MgZnSe2 (space group Pmc21) by r²SCAN and r²SCAN+rVV10 → high-frequency dielectric constant 5.16, ionic contribution to the dielectric constant 2.74, refr. index 2.27, Δn 0.032, sub-gap reflectivity R 0.151, electronic polarizability 13.5 Å³ per formula unit
tetragonal O6 Ru1 Sb1 Sc1 (space group P42nm) by r²SCAN and HSE06 → high-frequency dielectric constant 5.19, ionic contribution to the dielectric constant 12.6, refr. index 2.28, Δn 0.167, sub-gap reflectivity R 0.152, electronic polarizability 14.3 Å³ per formula unit
titanite-type CaAlSiO4F by DFT (r2SCAN) → high-frequency dielectric constant 2.78, ionic contribution to the dielectric constant 6.28, refr. index 1.67, Δn 0.036, sub-gap reflectivity R 0.063, electronic polarizability 7.65 Å³ per formula unit
As2Se3 (space group P-3m1) by r²SCAN and r²SCAN+rVV10 → high-frequency dielectric constant 24.8, ionic contribution to the dielectric constant 405, refr. index 4.98, Δn 2.061, sub-gap reflectivity R 0.443, electronic polarizability 24.8 Å³ per formula unit; vs observed: As2Se3 (amorphous): refractive index = 2.8014 (at 3000 nm, 298 K); As2Se3 (phase not stated): electronic permittivity = 8.8 (along c, 300 K)
tetragonal Cd1 Hg1 Mg2 Se4 (space group I-42m) by r²SCAN and r²SCAN+rVV10 → high-frequency dielectric constant 5.85, ionic contribution to the dielectric constant 4.24, refr. index 2.42, Δn 0.040, sub-gap reflectivity R 0.172, electronic polarizability 32.2 Å³ per formula unit
LaCuFeO4(O2) (space group P1) by hybrid DFT (HSE06) → high-frequency dielectric constant 4.67, refr. index 2.16, Δn 0.291, sub-gap reflectivity R 0.135, electronic polarizability 16.4 Å³ per formula unit
monoclinic FeAsO4 by hybrid DFT (HSE06) → high-frequency dielectric constant 3.71, refr. index 1.93, Δn 0.041, sub-gap reflectivity R 0.100, electronic polarizability 8.53 Å³ per formula unit
trigonal Mo3 S6 Se2 W1 (space group P3m1) by r²SCAN and r²SCAN+rVV10 → high-frequency dielectric constant 11.8, ionic contribution to the dielectric constant 0.14, refr. index 3.44, Δn 1.409, sub-gap reflectivity R 0.302, electronic polarizability 41.9 Å³ per formula unit
α-HgI2 (space group P42/nmc) by hybrid DFT (HSE06) → high-frequency dielectric constant 5.14, refr. index 2.27, Δn 0.095, sub-gap reflectivity R 0.150, electronic polarizability 16.7 Å³ per formula unit; vs observed: refractive index = 2.7 (at 589 nm, higher of two listed values), size of the birefringence = 0.293 (tetragonal, at 589 nm)
orthorhombic Cd2 S1 Se2 Zn1 (space group Cmc21) by hybrid DFT (HSE06) → high-frequency dielectric constant 5.73, refr. index 2.39, Δn 0.017, sub-gap reflectivity R 0.169, electronic polarizability 21.9 Å³ per formula unit
trigonal Ca2 Se3 Sn1 (space group P-3m1) by hybrid DFT (HSE06) → high-frequency dielectric constant 7.14, refr. index 2.67, Δn 0.144, sub-gap reflectivity R 0.207, electronic polarizability 25.4 Å³ per formula unit
monoclinic B2 Na4 O5 (space group C2/c) by hybrid DFT (HSE06) → high-frequency dielectric constant 2.30, refr. index 1.52, Δn 0.053, sub-gap reflectivity R 0.042, electronic polarizability 8.88 Å³ per formula unit